Crystal & Space group & Case & Method & Remark & Result \\
\hline
rhombohedral Pb4SSeTe2 & No. 160 & - & GGA-PBEsol & - & hole mass (harmonic mean over directions) 0.109 m_e; shear modulus (Hill average) 28.71 GPa; Young's modulus (Hill average) 72.33 GPa; elastic constant C11 87.02 GPa; elastic constant C12 25.48 GPa \\
Ca3Zn3S5Se & P3m1 & - & GGA-PBEsol & - & hole mass (harmonic mean over directions) 0.416 m_e \\
monoclinic Cu4SnGeS6 & No. 8 & - & HSE06 hybrid DFT & doubtful & hole mass (harmonic mean over directions) 0.360 m_e \\
monoclinic YLu3C2F4 & No. 8 & - & r2SCAN+D3(BJ) & doubtful & hole mass (harmonic mean over directions) 0.930 m_e \\
trigonal GaAl3B2As6 & No. 156 & - & r2SCAN+D3(BJ) & - & hole mass (harmonic mean over directions) 0.237 m_e \\
cubic B4As3P & No. 215 & - & r2SCAN meta-GGA & - & hole mass (harmonic mean over directions) 0.237 m_e; highest zone-centre vibration of the computed cell 758.5 cm⁻¹; energy of mixing from BP and BAs in the F-43m structure 11.50 meV/atom \\
CrAlS3 & Cmc21 & - & r2SCAN+rVV10 & doubtful & hole mass (harmonic mean over directions) 5.086 m_e \\
Al7PAs4Sb2 & R3m & - & GGA-PBEsol & - & hole mass (harmonic mean over directions) 0.254 m_e; shear modulus (Hill average) 36.23 GPa; Young's modulus (Hill average) 92.06 GPa; elastic constant C11 121.2 GPa; elastic constant C12 41.82 GPa \\
LiNaAlGaS4 & I-4 & - & GGA-PBEsol & - & hole mass (harmonic mean over directions) 0.696 m_e; shear modulus (Hill average) 15.02 GPa; Young's modulus (Hill average) 40.20 GPa; elastic constant C11 71.91 GPa; elastic constant C12 29.41 GPa; elastic constant C13 37.21 GPa \\
tetragonal CaHgC4N4S4 & No. 82 & - & GGA-PBEsol & doubtful: two programs disagree under PBEsol & hole mass (harmonic mean over directions) 3.773 m_e \\
rhombohedral MnHfBr6 & No. 148 & - & r2SCAN meta-GGA & doubtful & hole mass (harmonic mean over directions) 2.339 m_e \\
rock-salt sodium bromide & No. 225 & +1% uniaxial strain parallel to [110] & r2SCAN meta-GGA & - & hole mass (harmonic mean over directions) 1.184 m_e; energy relative to the unstrained cell 0.188 meV/atom; uniaxial stress, positive in tension 0.338 GPa \\
tetragonal Mg2CdZnSe4 & No. 121 & - & r2SCAN+D3(BJ) & - & hole mass (harmonic mean over directions) 0.409 m_e \\
orthorhombic Zn2Hg2SSeTe2 & No. 42 & - & HSE06 hybrid DFT & - & hole mass (harmonic mean over directions) 0.152 m_e; energy of mixing from Hg4SSeTe2 and Zn4SSeTe2 in the I-42m structure 10.82 meV/atom \\
monoclinic In3Al3P5As & No. 8 & - & GGA-PBEsol & - & hole mass (harmonic mean over directions) 0.290 m_e; shear modulus (Hill average) 36.34 GPa; Young's modulus (Hill average) 93.66 GPa; Poisson's ratio (Hill average) 0.289; Vickers hardness (empirical estimate) 5.487 GPa \\
triclinic Sc2Cl2IBr3 & No. 1 & - & r2SCAN+D3(BJ) & - & hole mass (harmonic mean over directions) 1.339 m_e; highest zone-centre vibration of the computed cell 321.3 cm⁻¹; energy of mixing from ScClI2 and ScClBr2 in the C2/m structure 4.109 meV/atom \\